{"formula": "trigonal KNaPuF6", "sg": "P-31c", "xc": "DFT-r2SCAN", "site moments (Pu) [μB]": 3.51}